Simulation summary

PBEsol+D3(BJ) predicts that a Zn2SSe(11-20) slab (P3m1) (t_film = 9.9 Å) has an electron affinity χ of 3.91 eV.
DFT-LDA predicts that the (0001) surface of Zr3N2 (R-3c) (7.9 Å film) has a work function Φ of 4.74 eV.